[r²SCAN+rVV10] (001)-oriented SnF₄ surface, reaction Sn(N2H4)* + 4 F* → Sn vacancy + SnF4(N2H4)(g) at a top Sn atom (originally bonded to 6 F), lateral cell area of 1.65 nm² (remark: not checked against measurements): desorption energy of the etch product = 4.85 eV
[RPBE//r²SCAN+rVV10] (110)-oriented MgF₂ surface, reaction Mg(Me2amd)2* → Mg vacancy + Mg(Me2amd)2(g) (Me2amd = N,N'-dimethylacetamidinate) at a top Mg atom (originally bonded to 5 F), lateral cell area of 1.58 nm² (remark: not checked against measurements; a state may be metastable; crowded by its periodic images): desorption energy of the etch product = 0.54 eV
[rev-vdW-DF2//r²SCAN+rVV10] (110)-oriented CuCl surface, reaction Cu(PEt3)2* + Cl* → Cu vacancy + CuCl(PEt3)2(g) at a top Cu atom (originally bonded to 3 Cl), lateral cell area of 1.60 nm² (remark: not checked against measurements; the whole slab distorted, so it may not be the real surface): desorption energy of the etch product = 2.14 eV
[r²SCAN+rVV10] 6-coordinate surface site on α-AlF₃(011̄2), reaction Al(OH)2* + F* → Al vacancy + AlF(OH)2(g) at a top Al atom (originally bonded to 6 F), lateral cell area of 1.92 nm² (remark: not checked against measurements): desorption energy of the etch product = 6.47 eV
[r²SCAN+rVV10] (110)-oriented CuBr surface, reaction Cu(PMe3)* + Br* → Cu vacancy + CuBr(PMe3)(g) at a top Cu atom (originally bonded to 3 Br), lateral cell area of 1.78 nm² (remark: not checked against measurements; the whole slab distorted, so it may not be the real surface): desorption energy of the etch product = 1.83 eV
[rev-vdW-DF2//r²SCAN+rVV10] NiCl₂(101̄4) with an extra NiCl₂ formula unit, reaction Ni(C2H5)* + Cl* → NiCl(C2H5)(g) at the added Ni atom (originally bonded to 4 Cl), lateral cell area of 1.44 nm² (remark: not checked against measurements; another spin state is close in energy): desorption energy of the etch product = 1.69 eV
[rev-vdW-DF2//r²SCAN+rVV10] fluorinated α-Al₂O₃(0001), θ(F) = 15.3 nm⁻², reaction Al(CF3COO)3* → Al vacancy + Al(CF3COO)3(g) at a top Al atom (originally bonded to 3 O and 3 F), lateral cell area of 1.37 nm² (remark: not checked against measurements): desorption energy of the etch product = 2.70 eV
[HSE06-D3(BJ)//r²SCAN+rVV10] (1̄11)-oriented HfF₄ surface, reaction Hf(CH3)2* + 2 F* → Hf vacancy + HfF2(CH3)2(g) at a top Hf atom (originally bonded to 6 F), lateral cell area of 1.78 nm² (remark: not checked against measurements): desorption energy of the etch product = 2.64 eV